DFT results

Compound  Symmetry  Method  Mean distance from Al to its 12 nearest neighbours [Å]
Ag2AlTi  #63  r2SCAN meta-GGA  2.860